formula, symmetry, system, method, N(E) within ~0.2 eV of E_F [states/eV per atom]
LaIrSi-type BaPtAs, -, "(001) facet, t_film = 13.4 Å", BLYP, 0.396
TaNbAl6, C2/m, "(010) facet, t_film = 3.9 Å", DFT-r2SCAN, 0.793
TiVS2, Pmc21, -, DFT (LDA), 0.609
PdNiSi2, P21/m, "(001) surface, 11.7 Å film", DFT-PBEsol, 0.408